DFT results

crystal & space group & case & functional & remark & result \\
\hline
transition state of the gas-phase reaction MoH2Cp2 + B(OH)(OSiH3)2 → MoH(OB(OSiH3)2)Cp2 + H2 & - & singlet path; second reactant: a molecular model of boron's hydroxyl; surface modeled: silica & ωB97X-D3(BJ) & - & d(H–H) of the forming bond 0.79 Å; H-H Mayer bond order (forming bond) 0.79 \\
isolated neutral In–Xe atom pair & - & In → Xe (at rest), vs. E_lab, classical scattering on the repulsive part of V(r), lowest state found & scalar-relativistic r2SCAN & not checked against measurements & −(1/N)(dE/dx)_n at E = 187 eV 549 eV Å²; −(1/N)(dE/dx)_n at E = 562 eV 1040 eV Å²; −(1/N)(dE/dx)_n at E = 1875 eV 1970 eV Å²; −(1/N)(dE/dx)_n at E = 5624 eV 3150 eV Å² \\
gas-phase dissociative electron attachment e⁻ + SiH2Me2 → SiH2Me + CH3⁻ & - & - & PBE0-D3(BJ)//ωB97X-D3(BJ) & not checked against measurements & E_th (thermochemical, 0 K) 3.77 eV \\
rhombohedral indium gallium zinc oxide & R3m & magnesium-for-gallium substitution, ordered cell, q = -1, no phonon-electron scattering, n_def = 1e20 cm⁻³, isotropic average & HSE06 (partly with r2SCAN force constants) + T-matrix and Boltzmann transport & the same calculation in r2SCAN missed its lab check on dopants that give free carriers; the defect's scattering is probably a little low; the real, disordered material conducts heat much less well & phonon thermal conductivity at room temperature with defect-induced force-constant changes but no mass difference 24.7 W/(m K) \\
OH-terminated amorphous SiO2 (4.1 OH nm⁻²) & - & reaction MoF6 → MoF5* + F* at a full inhibitor layer of ethanol (bound by EtOH + OH* → C2H5O* + H2O; 3.4 per nm²), in-plane cell area 1.45 nm², pressure of the gas 10 Pa & transition-state theory on HSE06-D3(BJ)//r2SCAN+rVV10 & not checked against measurements; one patch of a glass that a learned potential made; the slab has a lower form; with estimated vibrations & log k (base 10, k in s⁻¹) for the surface reaction from the adsorbed state at 400 °C 4.6 \\
bare W(110) surface & - & reaction Ru(EtCp)2 → C14H17Ru* + H* (by C-H scission; Ru(EtCp)2 = bis(ethylcyclopentadienyl)ruthenium) at a full inhibitor layer of bis(dimethylamino)dimethylsilane (bound by SiMe2(NMe2)2 → SiC4H12N* + C2H6N*; 1.3 per nm²), in-plane cell area 1.48 nm², pressure of the gas 10 Pa & transition-state theory on rev-vdW-DF2//r2SCAN+rVV10 & not checked against measurements; an unconfirmed saddle; the inhibitors move aside, over an unknown barrier; with estimated vibrations & E_a(from adsorbed state, 250 °C) in the Arrhenius rate law 1.16 eV; log k (base 10, k in s⁻¹) for the surface reaction from the adsorbed state at 250 °C 1.5; decadic logarithm of the reverse reaction rate constant, k in s⁻¹, at 250 °C 4.4; log10 of the fraction of impinging molecules that react at 250 °C -11.8 \\
NF3/hydroxylated α-Al2O3(0001), bridging OH density 15.3 nm⁻² & - & non-dissociative adsorption, θ = 0.73 nm⁻² & ωB97M-V//r2SCAN+rVV10 & not checked against measurements & adsorption energy (negative if bound) -0.24 eV \\
amorphous In-Ga mixed oxide with a molar In-to-Ga ratio of 3:1 & - & In atom (bonded to 5 O at 2.02 to 2.30 Å), non-defective cell, melt-quench realization 4 & LAK on r2SCAN geometries & such values missed their lab check, which had only other elements; a learned potential made the glass & indium-115 quadrupolar coupling C_Q -257 MHz \\